Simulation summary

Within ωB97X-D3(BJ), the gas-phase protolysis Rh(MeCp)(chd) + HBr → Rh(chd)Br + MeCpH (MeCpH: 1-methylcyclopentadiene, chd: 1,3-cyclohexadiene) is found to have an interatomic distance R(Rh-Br) of the newly created bond in the first product of 2.38 Å, a Mayer bond order of the new Rh-Br bond in the first product of 0.85, a Hirshfeld stockholder charge on the first product's rhodium atom of 0.29 e, a H-C distance (new bond, second product) of 1.11 Å and a Mayer bond order of the second product's new hydrogen–carbon bond of 0.92.